Relaxed structures from a DFT study of an In dangling bond (backed by two P and one O) near the interface of Al2O3 on In-terminated InP(001)

They can include metastable forms and reference structures, such as a clean host or a free molecule. Learned potentials proposed many of the starting structures, and made any amorphous part.

A reaction's end (Al58H2In56O98P48), relaxed in r2SCAN:
262
Lattice="11.8136 0 0 0 11.8136 0 0.3338 0.4991 31.6408" pbc="T T T"
In 6.469 5.707 0.008
In 0.526 0.128 0.077
In 8.999 3.038 0.146
O 7.895 10.845 0.118
In 2.777 3.297 0.224
In 11.521 6.281 0.171
In 6.065 0.037 0.421
In 8.928 9.219 0.903
In 2.947 9.075 1.002
P 4.519 4.76 1.537
P 7.408 1.778 1.691
P 10.286 4.642 1.692
P 1.545 1.718 1.821
P 1.358 7.406 1.842
P 7.309 7.488 1.759
P 10.645 10.78 1.847
P 4.549 10.643 2.034
In 5.888 3.276 3.129
In 8.958 0.304 3.186
In 11.815 3.196 3.182
In 3.058 6.066 3.212
In 8.84 6.092 3.242
In 0.039 9.109 3.303
In 2.968 0.329 3.383
In 5.971 8.991 3.362
P 4.529 1.788 4.732
P 10.351 1.777 4.734
P 1.531 4.623 4.679
P 7.364 4.645 4.722
P 10.347 7.586 4.699
P 7.493 10.576 4.672
P 4.406 7.588 4.768
P 1.535 10.563 4.779
In 5.985 0.231 6.157
In 11.821 0.252 6.178
In 2.988 3.189 6.21
In 8.861 3.206 6.209
In 5.922 6.125 6.212
In 11.866 6.126 6.153
In 8.91 9.089 6.189
In 2.983 9.1 6.255
P 1.499 1.71 7.664
P 7.412 1.71 7.682
P 4.444 4.668 7.692
P 10.364 4.681 7.652
P 1.484 7.611 7.675
P 7.403 7.628 7.655
P 4.484 10.597 7.66
P 10.364 10.578 7.664
In 2.977 0.236 9.139
In 8.892 0.235 9.149
In 11.824 3.188 9.13
In 2.961 6.142 9.148
In 8.887 6.157 9.129
In 5.924 9.095 9.136
In 11.823 9.097 9.143
In 5.931 3.194 9.151
P 4.44 1.727 10.61
P 10.369 1.709 10.625
P 1.454 4.695 10.607
P 7.409 4.69 10.616
P 4.448 7.61 10.615
P 10.353 7.619 10.622
P 1.474 10.585 10.612
P 7.399 10.565 10.599
In 2.935 3.214 12.045
In 2.921 9.062 12.049
In 11.821 0.229 12.14
In 5.945 0.257 12.057
In 8.902 3.217 12.079
In 11.797 6.139 12.128
In 5.932 6.157 12.116
In 8.864 9.093 12.076
P 4.408 10.567 13.448
P 7.441 1.721 13.515
P 4.418 4.658 13.538
P 1.46 1.797 13.555
P 10.353 4.655 13.626
P 1.443 7.649 13.604
P 7.437 7.617 13.602
P 10.281 10.567 13.582
In 2.971 0.267 14.894
In 5.999 9.26 14.919
In 5.904 3.134 14.967
In 2.873 6.058 14.993
In 8.926 0.347 15.099
In 8.846 6.075 15.13
In 11.668 9.044 15.084
In 11.785 3.17 15.173
P 4.459 7.687 16.284
P 1.251 10.821 16.32
P 4.593 1.486 16.423
P 7.461 4.416 16.508
P 7.25 10.806 16.474
P 1.496 4.7 16.609
P 10.288 1.785 16.695
P 10.374 7.464 16.715
H 6.505 5.309 17.081
In 2.783 9.189 17.328
In 8.685 9.095 17.569
In 3.023 2.95 17.651
In 12 0.539 18.144
In 6.04 0.441 18.449
In 0.275 6.187 18.424
In 5.497 7.009 18.404
O 1.475 7.892 18.361
In 8.985 3.299 18.612
O 7.107 8.206 18.68
O 1.499 2.025 18.782
O 7.769 1.359 19.179
O 4.427 3.322 19.165
O 2.656 10.115 19.266
O 8.613 10.219 19.393
O 3.687 6.157 19.598
O 4.278 0.683 19.743
Al 1.305 8.97 19.732
O 0.748 4.611 19.879
O 5.569 10.224 19.906
Al 4.723 4.779 20.032
O 6.183 5.813 20.017
O 11.42 9.335 20.007
Al 7.112 9.373 20.024
O 11.522 11.792 20.092
Al 1.118 2.919 20.235
Al 10.099 10.652 20.332
Al 3.925 10.841 20.301
O 11.678 6.931 20.613
Al 4.352 2.201 20.76
Al 7.936 1.375 20.96
O 11.402 2.477 21.008
Al 3.147 6.819 21.132
O 2.259 8.293 21.085
O 6.228 2.16 21.156
O 2.592 2.915 21.231
O 9.516 0.444 21.358
Al 0.442 5.492 21.366
O 7.165 8.248 21.443
Al 10.947 8.332 21.506
O 4.75 4.006 21.61
Al 6.251 6.705 21.606
O 9.567 9.557 21.64
O 8.517 3.039 21.733
Al 11.36 0.793 21.793
O 2.15 5.623 22.029
O 3.12 10.634 21.962
Al 10.25 3.254 22.148
Al 6.716 3.641 22.163
O 4.569 6.904 22.16
O 7.283 11.918 22.155
O 4.251 1.133 22.351
O 10.925 4.886 22.393
O 1.222 0.908 22.55
Al 3.057 4.062 22.59
O 6.924 5.407 22.603
O 9.853 7.379 22.648
Al 2.141 9.231 22.614
Al 8.476 8.57 22.719
O 0.33 9.034 22.686
Al 5.928 1.039 22.825
Al 8.944 11.505 23.026
Al 2.82 12.103 23.006
O 10.841 11.463 23.226
O 10.956 2.303 23.463
O 6.462 2.65 23.603
Al 10.233 6.005 23.652
O 1.59 3.734 23.752
O 2.871 8.081 23.78
O 4.128 4.733 23.884
O 8.537 9.977 23.895
Al 1.011 2.038 23.96
Al 3.815 6.55 24.003
O 7.604 7.692 24.049
Al 11.76 10.21 23.985
O 8.792 1.103 24.168
O 1.781 10.324 24.231
Al 7.213 6.008 24.293
O 2.764 1.218 24.548
O 8.921 5.183 24.471
O 6.115 0.406 24.595
O 11.704 6.348 24.6
Al 7.289 1.712 24.825
Al 1.16 5.091 24.888
O 5.313 6.834 24.877
Al 10.262 1.626 25.11
Al 2.391 8.961 25.249
Al 8.161 8.947 25.32
O 12.05 1.418 25.421
Al 5.024 4.508 25.392
O 6.762 4.739 25.443
O 2.594 5.948 25.394
O 10.985 9.553 25.419
O 6.353 9.553 25.598
O 9.435 7.584 25.78
Al 8.495 4.112 25.918
Al 11.351 7.754 25.885
O 10.186 3.305 25.993
Al 3.672 1.367 26.067
O 4.6 2.928 26.136
Al 5.404 8.154 26.072
Al 6.062 11.224 26.067
O 7.796 2.484 26.266
O 1.236 8.303 26.383
O 3.722 8.738 26.36
O 9.718 0.455 26.5
O 1.036 4.257 26.461
O 4.547 11.785 26.751
O 8.581 9.718 26.919
Al 10.26 10.51 26.895
Al 0.745 0.959 27.004
O 4.497 5.295 27.007
Al 2.619 5.068 27.155
O 11.097 6.515 27.205
O 12.063 11.156 27.242
O 2.384 1.424 27.318
Al 11.404 3.574 27.253
Al 9.332 6.629 27.256
O 6.572 7.437 27.251
O 6.922 12.073 27.409
O 8.647 5.034 27.456
Al 8.412 1.273 27.605
Al 2.594 8.07 27.748
Al 4.814 3.619 27.9
O 11.536 1.978 28.055
O 1.929 6.408 28.114
Al 5.56 6.305 28.265
Al 7.664 8.846 28.273
O 3.075 3.777 28.382
O 10.813 9.413 28.427
O 4.161 7.526 28.528
Al 5.379 12.14 28.536
O 4.887 2.049 28.629
O 6.159 4.605 28.647
Al 12.09 6.119 28.57
O 6.089 9.669 28.627
O 8.849 7.462 28.677
O 8.568 2.663 28.777
O 11.672 4.417 28.83
Al 0.415 10.35 28.777
Al 7.887 4.243 28.921
O 2.006 9.505 28.854
Al 3.068 1.903 28.951
O 9.216 12.109 29.044
O 3.685 11.928 29.346
Al 10.665 1.208 29.427
Al 5.172 8.536 29.57
Al 10.022 8.389 29.691
O 11.486 7.108 29.813
O 8.48 9.532 29.783
O 6.124 7.076 29.926
O 11.802 11.697 29.9
Al 3.024 10.483 29.976
Al 8.047 11.201 30.005
O 6.446 12.011 30.015
O 1.746 2.144 30.153
Al 0.573 3.482 30.186
O 8.131 4.832 30.619
O 10.92 2.47 30.734
O 4.171 9.35 30.716
H 4.301 2.963 30.887
O 1.291 4.735 31.197
O 10.383 8.428 31.443
O 2.113 10.819 31.433

A reaction's end (Al58H2In56O98P48), relaxed in HSE06:
262
Lattice="11.8136 0 0 0 11.8136 0 0.3338 0.4991 31.6408" pbc="T T T"
In 6.437 5.712 0.013
In 0.521 0.126 0.078
O 7.874 10.815 0.111
In 8.985 3.06 0.153
In 2.753 3.32 0.237
In 11.493 6.312 0.178
In 6.077 0.027 0.438
In 8.928 9.223 0.912
In 2.942 9.087 0.989
P 4.518 4.753 1.561
P 7.417 1.775 1.702
P 10.289 4.653 1.697
P 1.543 1.716 1.821
P 1.359 7.421 1.847
P 7.316 7.485 1.77
P 10.641 10.779 1.861
P 4.548 10.639 2.04
In 5.902 3.276 3.141
In 8.97 0.314 3.203
In 11.825 3.205 3.181
In 3.063 6.082 3.217
In 8.85 6.1 3.252
In 0.048 9.12 3.315
In 2.978 0.339 3.381
In 5.98 8.996 3.363
P 4.536 1.793 4.737
P 10.369 1.788 4.739
P 1.54 4.636 4.68
P 7.378 4.654 4.728
P 10.358 7.597 4.709
P 7.499 10.584 4.677
P 4.421 7.597 4.772
P 1.549 10.577 4.783
In 6 0.245 6.16
In 11.844 0.27 6.183
In 3.003 3.207 6.208
In 8.883 3.225 6.209
In 0.071 6.142 6.155
In 5.943 6.143 6.216
In 8.926 9.108 6.192
In 3.004 9.117 6.255
P 1.522 1.728 7.669
P 7.433 1.729 7.675
P 4.465 4.682 7.689
P 10.388 4.696 7.655
P 1.509 7.627 7.673
P 7.426 7.647 7.661
P 4.505 10.611 7.665
P 10.386 10.596 7.665
In 3.006 0.258 9.141
In 8.923 0.269 9.139
In 5.956 3.211 9.144
In 11.851 3.21 9.133
In 2.993 6.165 9.143
In 8.92 6.18 9.127
In 5.956 9.123 9.142
In 11.853 9.117 9.138
P 4.473 1.748 10.612
P 10.395 1.735 10.629
P 1.494 4.712 10.601
P 7.441 4.706 10.602
P 4.481 7.63 10.61
P 10.39 7.639 10.62
P 1.504 10.606 10.609
P 7.43 10.615 10.594
In 2.969 3.234 12.044
In 2.962 9.09 12.042
In 8.911 9.146 12.046
In 5.983 0.295 12.073
In 11.86 0.258 12.133
In 8.927 3.249 12.077
In 5.975 6.175 12.098
In 11.853 6.165 12.12
P 4.451 10.59 13.441
P 7.473 1.775 13.548
P 4.457 4.683 13.53
P 7.466 7.683 13.545
P 1.504 1.814 13.557
P 10.401 4.675 13.612
P 1.504 7.663 13.594
P 10.338 10.586 13.573
In 3.023 0.282 14.891
In 5.981 9.234 14.93
In 5.873 3.137 14.984
In 2.974 6.128 15.013
In 8.991 6.252 15.026
In 8.943 0.327 15.08
In 11.76 9.082 15.074
In 11.821 3.183 15.168
P 7.206 4.918 16.335
P 1.382 10.789 16.344
P 4.543 7.664 16.373
P 4.638 1.476 16.455
P 7.279 10.787 16.453
P 10.367 1.716 16.649
P 1.569 4.694 16.574
P 10.498 7.497 16.697
H 8.046 4.185 17.215
In 2.904 9.159 17.407
In 8.791 9.12 17.522
In 3.027 2.919 17.662
In 6.156 6.557 17.97
In 0.249 0.476 18.128
O 1.474 7.948 18.355
In 6.076 0.332 18.488
In 0.51 6.141 18.457
O 7.273 8.119 18.596
O 1.481 2.02 18.781
In 9.168 3.021 18.781
O 7.783 1.27 19.236
O 4.407 3.282 19.167
O 2.687 10.111 19.303
O 8.629 10.188 19.358
O 3.327 5.945 19.673
O 4.312 0.648 19.759
Al 1.317 8.984 19.752
O 5.632 10.225 19.837
O 0.643 4.559 19.91
O 6.011 5.819 19.936
Al 7.136 9.278 19.936
Al 4.554 4.784 20.007
O 11.441 9.341 20.041
O 11.465 11.799 20.059
Al 1.087 2.886 20.25
Al 10.083 10.623 20.334
Al 3.97 10.813 20.325
O 11.69 6.911 20.617
Al 4.347 2.189 20.755
Al 7.899 1.332 21.017
O 11.356 2.442 21.014
O 2.239 8.288 21.102
O 6.208 2.132 21.162
O 2.559 2.899 21.236
Al 3.036 6.76 21.152
O 9.489 0.399 21.384
Al 0.384 5.462 21.396
O 7.129 8.191 21.386
Al 6.159 6.679 21.529
Al 10.948 8.306 21.508
O 4.717 3.98 21.592
O 9.54 9.496 21.605
O 8.497 3.008 21.72
Al 11.328 0.76 21.805
O 3.144 10.611 21.982
Al 6.64 3.63 22.144
O 2.053 5.603 22.133
O 4.497 6.858 22.134
Al 10.217 3.22 22.177
O 7.254 11.907 22.205
O 4.227 1.127 22.358
O 10.874 4.853 22.416
O 6.874 5.4 22.543
O 1.198 0.874 22.55
Al 3.015 4.039 22.599
O 9.837 7.349 22.641
Al 2.131 9.216 22.626
Al 8.444 8.526 22.683
O 0.317 9.004 22.703
Al 5.896 1.032 22.849
Al 8.923 11.48 23.048
Al 2.806 12.085 23.007
O 10.823 11.423 23.225
O 10.933 2.261 23.47
O 6.449 2.638 23.596
Al 10.196 5.992 23.668
O 1.568 3.683 23.775
O 2.858 8.065 23.784
O 4.102 4.71 23.875
O 8.519 9.935 23.866
Al 0.989 1.997 23.97
Al 3.781 6.523 23.979
O 7.571 7.669 24.027
Al 11.744 10.179 23.99
O 8.778 1.077 24.187
Al 7.171 5.983 24.246
O 1.764 10.298 24.232
O 8.874 5.16 24.452
O 6.088 0.409 24.619
O 2.738 1.182 24.556
O 11.671 6.32 24.612
Al 7.273 1.704 24.821
Al 1.137 5.067 24.876
O 5.276 6.815 24.861
Al 10.234 1.62 25.134
Al 2.372 8.935 25.247
Al 8.141 8.922 25.297
O 12.02 1.408 25.434
Al 4.983 4.52 25.396
O 6.723 4.732 25.419
O 2.572 5.918 25.387
O 10.968 9.536 25.429
O 6.33 9.545 25.595
O 9.412 7.559 25.76
Al 8.456 4.112 25.916
Al 11.33 7.736 25.883
O 10.157 3.305 25.998
Al 3.65 1.364 26.073
O 4.559 2.937 26.141
Al 5.38 8.139 26.053
Al 6.045 11.216 26.087
O 7.777 2.478 26.258
O 1.217 8.287 26.379
O 3.701 8.723 26.36
O 9.694 0.449 26.52
O 1.001 4.26 26.462
O 4.535 11.794 26.767
O 8.563 9.7 26.896
Al 10.239 10.499 26.895
Al 0.717 0.959 27.016
O 4.463 5.3 27.013
Al 2.583 5.066 27.149
O 11.064 6.522 27.216
Al 9.3 6.629 27.25
O 2.358 1.416 27.321
Al 11.377 3.575 27.256
O 6.533 7.435 27.251
O 12.034 11.157 27.25
O 6.904 12.071 27.428
O 8.606 5.039 27.45
Al 8.389 1.28 27.615
Al 2.571 8.066 27.747
Al 4.776 3.626 27.899
O 11.51 1.982 28.062
O 1.9 6.407 28.113
Al 5.525 6.309 28.269
Al 7.64 8.847 28.256
O 3.038 3.775 28.373
O 10.791 9.418 28.43
O 4.129 7.528 28.538
Al 5.358 12.159 28.548
O 4.856 2.062 28.639
O 6.123 4.612 28.648
Al 12.063 6.12 28.573
O 6.074 9.665 28.63
O 8.821 7.465 28.668
O 8.525 2.675 28.769
O 11.653 4.417 28.831
Al 0.389 10.356 28.783
Al 3.038 1.909 28.948
Al 7.848 4.249 28.922
O 1.98 9.511 28.852
O 9.189 12.132 29.066
O 3.666 11.935 29.347
Al 10.647 1.213 29.437
Al 5.151 8.537 29.564
Al 9.992 8.395 29.681
O 11.459 7.101 29.823
O 8.461 9.538 29.756
O 6.086 7.073 29.938
O 11.78 11.7 29.911
Al 3.006 10.488 29.966
Al 8.018 11.198 29.997
O 6.422 12.018 30.033
O 1.715 2.135 30.151
Al 0.555 3.482 30.188
O 8.092 4.826 30.63
O 10.889 2.486 30.734
O 4.15 9.355 30.708
H 4.259 3.034 30.857
O 1.273 4.725 31.206
O 10.36 8.443 31.431
O 2.105 10.825 31.428
